DFT results

When orthorhombic Pca2₁ HfO2 (clamped to the polar phase's (101) plane at -2% biaxial strain, in its own lowest orientation) is calculated with r2SCAN+rVV10, the average effective coordination number of Hf is 6.8, the mean bond length around Hf is 2.117 angstrom, the average effective coordination number of O is 3.4 and the mean bond length around O is 2.116 angstrom.

When the Ruddlesden-Popper phase Sr4Hf3O10 (stress-free, space group P21/c) is calculated with r2SCAN+rVV10 (remark: not checked against measurements; the Ruddlesden-Popper cell can't hold tilts that may lower it), the effective CN of Hf atoms is 6, the maximum Hf displacement from the ideal position is 0.09 angstrom and the maximum O displacement from the ideal position is 0.40 angstrom.

We ran r2SCAN+rVV10 on Hf-alloyed anatase TiO2 with 1 Hf on the Ti sublattice per 8 formula units ((101) film at -2% biaxial strain, space group Cm) (remark: not checked against measurements) and found that its effective CN of Hf atoms is 5.9, its maximum Hf displacement from the ideal position is 0.08 angstrom and its maximum O displacement from the ideal position is 0.17 angstrom.

When baddeleyite-type (P21/c) HfO2 with 3.12% of O sites left empty and no charge compensation of the vacancies (clamped to the polar phase's (001) plane at -2% biaxial strain, in its own lowest orientation, Hf32O62 cell) is calculated with r2SCAN+rVV10, the average effective coordination number of Hf is 6.5, the mean bond length around Hf is 2.106 angstrom, the average effective coordination number of O is 3.4 and the mean bond length around O is 2.106 angstrom.

We ran r2SCAN+rVV10 on Ti-site-substituted CaTiO3 in the perovskite structure (7 Hf per 8 f.u.) (one quasi-random cell, stress-free, space group P-1) (remark: not checked against measurements) and found that its effective CN of Hf atoms is 6, its maximum Hf displacement from the ideal position is 0.00 angstrom, its mean bond distance around Ti is 1.989 angstrom, its minimum Ti bond distance d_min is 1.986 angstrom, its effective CN of Ti atoms is 6 and its maximum Ti displacement from the ideal position is 0.00 angstrom.

When (Sc, F) co-substituted perovskite SrHfO3 (1 Sc on Hf sites and 1 F on O sites per 8 formula units) (lowest arrangement found, stress-free, space group P1) is calculated with r2SCAN+rVV10 (remark: not checked against measurements), the effective CN of Hf atoms is 6, the maximum Hf displacement from the ideal position is 0.12 angstrom, the mean bond distance around Sc is 2.083 angstrom, the minimum Sc bond distance d_min is 2.021 angstrom, the effective CN of Sc atoms is 5.9 and the maximum Sc displacement from the ideal position is 0.09 angstrom.

When vacancy-compensated N-doped Hf0.5Zr0.5O2 (monoclinic, P21/c) with 3.12% N on anion sites and 1.56% vacancies on O sites (stress-free, one quasi-random Hf16Zr16O61N2 cell) is calculated with r2SCAN+rVV10, the average effective coordination number of Hf is 6.6, the mean bond length around Hf is 2.126 angstrom, the average effective coordination number of Zr is 6.7, the mean bond length around Zr is 2.142 angstrom, the average effective coordination number of O is 3.4 and the mean bond length around O is 2.135 angstrom.

We ran r2SCAN+rVV10 on perovskite-structured SrHfO3 ((111) film at 0% biaxial strain, space group Pnma) (remark: not checked against measurements) and found that its effective CN of Hf atoms is 6, its maximum Hf displacement from the ideal position is 0.00 angstrom and its maximum O displacement from the ideal position is 0.41 angstrom.

When wurtzite Al0.75Sc0.25N co-doped with Mg (2.08% of cation sites) and Hf (2.08% of cation sites) (stress-free, one quasi-random Al34Sc12HfMgN48 cell) is calculated with r2SCAN+rVV10, the average effective coordination number of Hf is 4.0, the mean bond length around Hf is 2.054 angstrom, the average effective coordination number of N is 3.8 and the mean bond length around N is 1.935 angstrom.

When the tetragonal P42/nmc phase of Hf0.5Zr0.5O2 with 1.56% of the O sublattice left vacant without charge compensation (clamped to the polar phase's (001) plane at 0% biaxial strain, in its own lowest orientation, one quasi-random Hf16Zr16O63 cell) is calculated with r2SCAN+rVV10, the average effective coordination number of Hf is 6.4, the mean bond length around Hf is 2.133 angstrom, the average effective coordination number of Zr is 6.3, the mean bond length around Zr is 2.148 angstrom, the average effective coordination number of O is 3.2 and the mean bond length around O is 2.140 angstrom.

We ran r2SCAN+rVV10 on perovskite-structured CaHfO3 ((110) film at +2% biaxial strain, space group Pnma) (remark: not checked against measurements) and found that its effective CN of Hf atoms is 6, its maximum Hf displacement from the ideal position is 0.00 angstrom and its maximum O displacement from the ideal position is 0.61 angstrom.

When Hf0.5Zr0.5O2 in the tetragonal P42/nmc phase (clamped to the polar phase's (011) plane at +1% biaxial strain, in its own lowest orientation, one quasi-random Hf16Zr16O64 cell) is calculated with r2SCAN+rVV10, the average effective coordination number of Hf is 6.1, the mean bond length around Hf is 2.125 angstrom, the average effective coordination number of Zr is 6.2, the mean bond length around Zr is 2.143 angstrom, the average effective coordination number of O is 3.1 and the mean bond length around O is 2.133 angstrom.

We ran r2SCAN+rVV10 on the Ruddlesden-Popper phase Ca2HfO4 (stress-free, space group Pbca) (remark: not checked against measurements) and found that its effective CN of Hf atoms is 6, its maximum Hf displacement from the ideal position is 0.00 angstrom and its maximum O displacement from the ideal position is 0.61 angstrom.

We ran r2SCAN+rVV10 on Ti-site-substituted BaTiO3 in the perovskite structure (3 Hf per 8 f.u.) (one quasi-random cell, stress-free, space group Cm) (remark: not checked against measurements) and found that its effective CN of Hf atoms is 6, its maximum Hf displacement from the ideal position is 0.05 angstrom, its mean bond distance around Ti is 1.939 angstrom, its minimum Ti bond distance d_min is 1.843 angstrom, its effective CN of Ti atoms is 4.9 and its maximum Ti displacement from the ideal position is 0.21 angstrom.

When Ruddlesden-Popper Ca3Hf2O7 ((001) film at +2% biaxial strain, space group Cmc21) is calculated with r2SCAN+rVV10 (remark: not checked against measurements), the effective CN of Hf atoms is 6, the maximum Hf displacement from the ideal position is 0.14 angstrom and the maximum O displacement from the ideal position is 0.66 angstrom.

When a (001) superlattice of rutile TiO2 and HfO2 (3 and 3 cation planes in turn, stress-free, space group Pm) is calculated with r2SCAN+rVV10 (remark: not checked against measurements; functionals give different space groups), the effective CN of Hf atoms is 6, the maximum Hf displacement from the ideal position is 0.08 angstrom and the maximum O displacement from the ideal position is 0.13 angstrom.

When rs-Al0.75Sc0.25N with 2.08 cation% Ca and 2.08 cation% Hf (stress-free, one quasi-random Al34Sc12HfCaN48 cell) is calculated with r2SCAN+rVV10, the average effective coordination number of Hf is 5.9, the mean bond length around Hf is 2.134 angstrom, the average effective coordination number of N is 5.8 and the mean bond length around N is 2.089 angstrom.

When monoclinic (P21/c) Hf0.75Zr0.25O2 (stress-free, one quasi-random Hf24Zr8O64 cell) is calculated with r2SCAN+rVV10, the average effective coordination number of Hf is 6.7, the mean bond length around Hf is 2.127 angstrom, the average effective coordination number of Zr is 6.7, the mean bond length around Zr is 2.138 angstrom, the average effective coordination number of O is 3.4 and the mean bond length around O is 2.131 angstrom.

We ran r2SCAN+rVV10 on the antipolar Pbca phase of HfO2 with uncompensated oxygen vacancies at 1.56% of the oxygen sites (clamped to the polar phase's (001) plane at +2% biaxial strain, in its own lowest orientation, Hf32O63 cell) and found that its average effective coordination number of Hf is 6.7, its mean bond length around Hf is 2.146 angstrom, its average effective coordination number of O is 3.4 and its mean bond length around O is 2.144 angstrom.